Computed values

- CuRhZr (Cmcm, No. 63): linear response in r2SCAN electron-phonon mass enhancement parameter λ 0.41
- B2 GaNi: revTPSS magnetization M 0.00 μB/atom
- MgCu2-type Fe2Sc(311) surface: r2SCAN E_vac − EF 3.68 eV
- HfCuSn (P63mc): the Boltzmann equation for a metal (r2SCAN, scaled by Ziman's formula, with PBEsol's spin-orbit correction) r2SCAN Ziman electron-phonon resistivity at 77 K, SOC-corrected where applicable 6.66 μΩ-cm
- Na3YSi6O15 (C2/m): r2SCAN D_calc 2.82 g/cm³, ΔE vs. competing phases -10 meV per atom, cohesive energy of the solid 6.10 eV atom⁻¹
- NbMgCsO4 (F-43m, No. 216): r2SCAN magnetization M 0.00 μB/atom
- IrLaAs (I41md, No. 109): PBEsol volume per atom 21.6 A^3/atom
- GaCdAgTe3 (Cc, No. 9), temperature: 300, bands: hse06, carriers: electrons, doping: 19: perturbation theory (r2SCAN) electronic contribution to the dielectric constant as entered in AMSET 9.2
- ZnMg2P2 (P3m1, No. 156): TASK calculated min. direct gap minus Eg (TASK mGGA) 0.47 eV
- SmScB2O6 (R-3, No. 148): HSE06 (remark: 4f moments left out) magnetization M 0.00 μB/atom
- V2NiO6 (P-1, No. 2): r2SCAN+U+rVV10 (remark: the magnetic order is undecided) max. atomic moment 1.66 μ_B, μ_0M_s 0.24 T, energy of the lowest non-ferromagnetic order relative to the ferromagnetic state -1 meV per magnetic atom
- B1 RaS: HSE06 calculated band-gap energy 3.31 eV